Simulation summary

CdGa2Se2Te2 [No. 1]; r2SCAN; lattice parameter along the a axis 5.993 Å; lattice constant b 6.060 Å; unit cell dimension c 7.007 Å
Sr4In8O15N [No. 6]; vdW-DF-C09; maximum local spin moment 0.658 Bohr magnetons
La2ScIr4Ga3 [No. 21]; MS0; density of states within about 0.4 eV of the Fermi energy 0.525 states/eV per atom
Sc2IrAl [Fm-3m], Hf substituting for Sc, 1 in 16; r2SCAN; substitution energy 0.4 eV
CoNiCu6Al4 [No. 12]; PBEsol; density of states within about 0.4 eV of the Fermi energy 0.585 states/eV per atom; spin polarisation of the electronic states near the Fermi level -34.29 %; maximum local spin moment 1.579 Bohr magnetons; excess enthalpy over a mechanical mixture of P-3m1 NiCu3Al2 and P-3m1 CoCu3Al2 5.289 meV atom⁻¹
PtSi3P2 [No. 1], gallium on the silicon site (site 3 of 6), 1 in 24; r2SCAN; substitution energy 0.6 eV
Fe3Co3PdNi9 [Pm]; PBEsol; density of states within about 0.4 eV of the Fermi energy 1.063 states/eV per atom; spin polarisation of the electronic states near the Fermi level -56.15 %; maximum local spin moment 2.779 Bohr magnetons
ordered PtS0.5Se1.5, neutral sulfur-on-platinum antisite defect (next to 1 S and 5 Se) in a sheet, 24-atom cell; MS2 (remark: doubtful); CBM depth below vacuum 4.3 eV
Zr6V5BiC2 [No. 8], close pair; r²SCAN+rVV10+SOC (remark: doubtful: the cells may differ in a second way, such as a distortion that only some of them made, so their differences needn't come from the stated change); density of states within about 0.4 eV of the Fermi energy 0.965 states/eV per atom
TiMoS2Te2 [No. 187], neutral tellurium-on-titanium antisite defect, 24-atom cell; HSE06; total spin magnetic moment of the cell 0.001 Bohr magnetons; maximum local spin moment 0.000 Bohr magnetons
PbAt2 [R-3m], sheet, 1 layer; r²SCAN+rVV10+SOC; cleavage energy E_cl 0.2 J m-2
VHf2NbC4 [No. 12], (010) face, 6.3 Å film; optB88-vdW; density of states within about 0.2 eV of the Fermi energy 0.356 states/eV per atom
TaWSe2Te2 [No. 156], neutral missing tantalum atom (next to 3 Se and 3 Te), 36-atom cell, from the pure elements; SCAN+rVV10 (remark: doubtful: it includes the strain energy of another functional's geometry); defect formation enthalpy ΔH_f 2.7 eV
Ir4PtAl5 [No. 123], silicon on the aluminum site (next to 8 Ir), 1 in 20; r2SCAN; density of states within about 0.4 eV of the Fermi energy 0.202 states/eV per atom
Pd8CuIn2 [No. 12], (100) face, 13.3 Å film; HSE06 (remark: doubtful: it includes the strain energy of another functional's geometry); γ_surf 1.4 J m-2
Cd5HgO6 [No. 12], gold on the cadmium site (site 2 of 3), 1 in 15; PBEsol; density of states within about 0.4 eV of the Fermi energy 0.070 states/eV per atom